| Compound | Symmetry | Case | Method | Remark | Result |
|---|---|---|---|---|---|
| ordered In0.8Al0.2N | I-4m2, tetragonal | (100) surface plane, 6.9 Å thick film | TASK | doubtful: the cells may differ in a second way, such as a distortion that only some of them made, so their differences needn't come from the stated change | ionization potential 5.08 eV |
| BiPtRaO6 | P312, trigonal | neutral oxygen-site vacancy (VO), 27-atom cell, chemical potentials of the pure elements | DFT (r2SCAN) | - | formation energy 0.91 eV |